crystal; case; theory; HOMO level, with the atom-side vacuum level as zero [eV]; E_LUMO vs. vacuum level on the side with the atom [eV]
Cs adatom on free-standing 1L 1H-MoSe2 with one V_Mo point defect; where it lands, in a periodic sheet of 80 atoms; r2SCAN+rVV10; -4.20; -3.78
lone calcium atom on a free-standing one-layer 1T-PtS2 membrane with one missing S atom in the top face; where it lands from above, in a periodic sheet of 47 atoms; HSE06+rVV10 on r2SCAN+rVV10 geometries; -5.54; -4.31
one Sr atom on a free-standing GaS monolayer missing one S atom from its upper face; where it lands from above, in a periodic sheet of 63 atoms; HSE06+rVV10 on r2SCAN+rVV10 geometries; -4.46; -2.71
one niobium atom on an unsupported 1H-phase MoTe2 monolayer with one tellurium vacancy on the upper side; where it lands from above, in a periodic sheet of 62 atoms; HSE06+rVV10 on r2SCAN+rVV10 geometries; -4.77; -3.75
one cadmium atom on an unsupported 1H-phase MoTe2 monolayer with one tellurium vacancy on the upper side; where it lands from above, in a periodic sheet of 62 atoms; r2SCAN+rVV10; -4.85; -4.02
one Ca atom on free-standing monolayer h-BN with a six-atom hole (one ring); where it lands, in a periodic sheet of 66 atoms; HSE06+rVV10 on r2SCAN+rVV10 geometries; -5.57; -2.75
one Cr atom on a suspended 1H-MoS2 monolayer having a single upper-face S vacancy, with 4% biaxial tensile strain; where it lands from above, in a periodic sheet of 80 atoms; HSE06+rVV10 on r2SCAN+rVV10 geometries; -5.93; -4.85